| formula | symmetry | case | functional | remark | result |
|---|---|---|---|---|---|
| Zr4PdZn | P4/mmm, #123 | - | PET-OMat-S (machine-learned potential) | - | lowest optical-branch frequency at the BZ center (negative for an imaginary mode) 76.48 1/cm |
| InAl5 | Pmmm, #47 | - | PET-OMat-S (machine-learned potential) | doubtful: it relaxed to a cell whose proportions differ from the given one's by over 8% | lowest optical-branch frequency at the BZ center (negative for an imaginary mode) 39.83 1/cm |
| TiNbMo4 | F-43m, #216 | - | r2SCAN | - | lowest optical-branch frequency at the BZ center (negative for an imaginary mode) 156.9 1/cm |
| MgHg5Se4Te2 | P3m1 | -2% biaxial strain in the (0001) plane | PBEsol | - | lowest optical-branch frequency at the BZ center (negative for an imaginary mode) 13.77 1/cm |
| Zn3SeTe2 | I-4m2, #119 | - | LDA | - | lowest optical-branch frequency at the BZ center (negative for an imaginary mode) 42.32 1/cm |
| Mg3ZnSi2O8 | Cm, #8 | +2% uniaxial strain along [001] | r2SCAN | - | lowest optical-branch frequency at the BZ center (negative for an imaginary mode) 80.97 1/cm |
| NiAgAl | Cmcm, #63 | - | PBEsol | - | lowest optical-branch frequency at the BZ center (negative for an imaginary mode) 82.07 1/cm |
| 1T-niobium(IV) telluride | - | - | rVV10 | - | lowest optical-branch frequency at the BZ center (negative for an imaginary mode) 102.5 1/cm |
| In3Al2N5 | I-4m2 | - | PBEsol | - | lowest optical-branch frequency at the BZ center (negative for an imaginary mode) 85.60 1/cm |
| SnSiGe2 | Pmm2, #25 | - | r2SCAN | - | lowest optical-branch frequency at the BZ center (negative for an imaginary mode) 76.04 1/cm; κl,avg (300 K) 44.49 W/m-K; κl,avg (300 K, no isotope scattering) 49.66 W/m-K |
| ZrAuCu4 | F-43m, #216 | +0.8% biaxial strain in the (111) plane | PET-MAD-S 1.6 (machine-learned potential) | - | lowest optical-branch frequency at the BZ center (negative for an imaginary mode) 99.31 1/cm |
| CsCu3S2 | C2/m | - | r2SCAN | - | lowest optical-branch frequency at the BZ center (negative for an imaginary mode) 25.21 1/cm |
| Ga2Al3P5 | I-4m2, #119 | - | PBEsol | - | lowest optical-branch frequency at the BZ center (negative for an imaginary mode) 87.34 1/cm |
| SrCdBiF | P4/nmm, #129 | +2% uniaxial strain along [110], other dimensions held | r2SCAN | - | lowest optical-branch frequency at the BZ center (negative for an imaginary mode) 39.18 1/cm |
| Cu2HgSnSe2Te2 | Fmm2, #42 | +1% uniaxial strain along [010] | SevenNet-0 (machine-learned potential) | - | lowest optical-branch frequency at the BZ center (negative for an imaginary mode) 30.99 1/cm |
| half-Heusler ScPdSb | F-43m, #216 | - | HSE06 | - | lowest optical-branch frequency at the BZ center (negative for an imaginary mode) 172.2 1/cm |